gas-phase reaction WOF4 → WOF3 + F
functional: a collision-limit estimate on PBE0-D3(BJ) with Lindemann falloff
remark: not checked against measurements
log10 of an upper bound on the rate constant in s⁻¹ at 300 °C, in 100 Pa of N2: -29.4